Simulation summary

PBEsol+U gives NaCoF4 (Cmmm) (remark: doubtful) a hole mass (harmonic mean over directions) of 4.934 m_e.
LDA predicts that a nanosheet of MgHgI4 (P2_1/m) (2 layers) (remark: doubtful) has a hole mass (harmonic mean over directions) of 0.980 m_e.
LDA gives Li2SeS (P6_3mc) (remark: doubtful: the gap is so narrow that the bands may be inverted) a hole mass (harmonic mean over directions) of 0.613 m_e.
LDA gives Bi3AsSe6 (Cm) (remark: doubtful: the gap is so narrow that the bands may be inverted) a hole mass (harmonic mean over directions) of 0.521 m_e.
LDA gives HfGeSi4N8 (I-4) (remark: doubtful) a hole mass (harmonic mean over directions) of 2.443 m_e.
r²SCAN+D3(BJ)-ATM predicts that Hf3ZrO8 (P1) has a hole mass (harmonic mean over directions) of 1.921 m_e and an energy of mixing from ZrO2 and HfO2 in the Pca21 structure of 0.109 meV/atom.
WC gives LaScTa2O8 (C222) (remark: doubtful) a hole mass (harmonic mean over directions) of 1.963 m_e.
GLLB-SC predicts that Mg2SnSiP4 (I-4) has a hole mass (harmonic mean over directions) of 0.413 m_e.
PBEsol predicts that NaYS2 (R-3m) has a hole mass (harmonic mean over directions) of 0.542 m_e and a highest zone-centre vibration of the computed cell of 271.8 cm⁻¹.
PBE predicts that Sn4SiC4Ge (I-4) has a hole mass (harmonic mean over directions) of 0.184 m_e and an energy of mixing from Si5C4Ge and Sn5C4Ge in the I-4 structure of 22.05 meV/atom.
r²SCAN+D3(BJ) predicts that a sheet of PAsO4 (Pnma) (1 layer) (remark: doubtful) has a hole mass (harmonic mean over directions) of 4.776 m_e.
PBE gives La2Br5Cl (Pm) (remark: doubtful) a hole mass (harmonic mean over directions) of 0.892 m_e.